First-principles data

NbRh (space group P21/m) was studied in HSE03, where its density of states within about 0.2 eV of the Fermi level equals 0.592 states/eV per atom and its mean Fermi velocity equals 5.580 10⁵ m/s. Within DFT (LDA), ZrTiCo2Ni12 (space group I4/mmm) is found to have a volume of 11 Å³ per atom. Sn-site Cd in A15 Ta3Sn (25% Cd doping) was studied in SG4, where its density of states within about 0.4 eV of the Fermi level equals 1.110 states/eV per atom. Within DFT-PBEsol, Ni11AsSi4 (space group Amm2) (pair in the close arrangement) is found to have a density of states within about 0.4 eV of the Fermi level of 0.663 states/eV per atom and an interaction energy of the pair (negative for attraction) of 0.157 eV. Within LDA+U, TiSnSi2O8 (space group Pmmm) is found to have a volume of 10 Å³ per atom. Ba3ScZr2O9 (space group P-3m1) was studied in DFT-PBEsol, where its lattice constant a equals 5.900 Å and its lattice constant c equals 7.233 Å. Within DFT-r2SCAN, neutral antisite Ti on the Bi sublattice in Ti2Pd2GaBi (space group I-42d) (24-atom simulation cell, with respect to the elemental phases) is found to have a formation energy of 2.0 eV. A neutral vacancy on the Mg sublattice in Mg2Cr3GaS8 (space group R-3m) (28-atom simulation cell, with respect to the elemental phases) was studied in DFT-r2SCAN (remark: not the ground state), where its formation energy equals 4.9 eV. The (101) surface of V4SiSb2 (space group I4/mcm) (6.3 Å film) was studied in MACE-MPA-0 (machine-learned potential), where its surface energy equals 1.4 J/m². LaSbO4 (space group I41/a) was studied in DFT-PBEsol, where its volume equals 14 Å³ per atom. Within r2SCAN+rVV10, the (100) surface of LaFeCN (space group P4/nmm) (3.6 Å film) is found to have a work function of 2.9 eV. a (001)-oriented NbPtGe surface (space group Pnma) (3.7 Å thick film) was studied in DFT-PBEsol, where its work function equals 4.3 eV. BaCaSi (space group Pnma) was studied in MACE-MPA-0+D3(BJ) (machine-learned potential), where its volume equals 32 Å³ per atom. Pb-site Sn in beta-PbO2 (1 of 8 replaced) was studied in DFT (LDA) (remark: doubtful: it includes the strain energy of another functional's geometry), where its substitution energy equals -2.5 eV. Sc2CoRuC4 (space group P-4m2) was studied in DFT-HSE06, where its density of states within about 0.4 eV of the Fermi level equals 0.372 states/eV per atom and its energy of mixing from ScRuC2 and ScCoC2 in the P4/nmm structure equals -12.25 meV/atom. Within r2SCAN+D4, Cu substituting for Hg in Cd2Hg2SeTe3 (space group Pmm2) (1 in 8) is found to have a substitution energy of 0.5 eV. Within DFT-PBEsol, Na substituting for Co in L12 TaCo3 (space group Pm-3m) (1 in 24) is found to have a substitution energy of 4.2 eV. Within DFT-PBEsol, Zr12ON3 (space group P312) is found to have a formation energy of -1.1 eV per atom. Ti-site Zr (site 1 of 2) in HfTi4Se8Te2 (space group P-3m1) (1 of 12 replaced) was studied in BEEF-vdW, where its density of states within about 0.4 eV of the Fermi level equals 0.437 states/eV per atom. Within DFT-r2SCAN, a (010)-oriented Ni2SeTe2 surface (space group P-1) (10.6 Å thick film) is found to have a mean distance to the nearest neighbour of 2.366 Å, a distance between the film's outermost nuclei of 9.402 Å and a shortest distance between two atoms of 2.261 Å. Within DFT-r2SCAN, the (001) surface of NaO3Cl (space group P213) (9.9 Å film) is found to have an ionization energy of 7.0 eV. Within rev-vdW-DF2, AgSCO3F3 (space group R-3) is found to have an electron effective mass of 1.11 electron masses. Within DFT-PBEsol, a (001)-oriented Ge5Si surface (space group P21/m) (hydrogen-terminated film, 9.7 Å thick) is found to have an electron affinity of 3.8 eV. Within DFT (LDA), a (001)-oriented KLiCu2Cl4 surface (space group I222) (4.0 Å thick film) is found to have an electron affinity of 2.8 eV.